DFT results

non-polar orthorhombic Hf0.5Zr0.5O2 (space group Pbcn) co-doped with 3.12 cat.% Ge and 3.12 cat.% Ce (zero external stress, random alloy modelled by one Hf15Zr15GeCeO64 SQS) was studied in r2SCAN+rVV10, where its effective CN of Ce equals 5.8, its average bond length of Ce equals 2.220 Å, its effective CN of O equals 2.9 and its average bond length of O equals 2.083 Å.
Within r2SCAN+rVV10, Hf0.5Zr0.5O2 + 12.5 at.% Ce (cation basis), orthorhombic Pbca, antipolar (in-plane lattice fixed to the polar phase's (111) plane at -2% biaxial strain, most stable orientation of this phase, one Hf14Zr14Ce4O64 special quasirandom structure) is found to have an effective CN of Ce of 6.8, an average bond length of Ce of 2.256 Å, an effective CN of Hf of 6.8, an average bond length of Hf of 2.127 Å, an effective CN of Zr of 6.8 and an average bond length of Zr of 2.140 Å.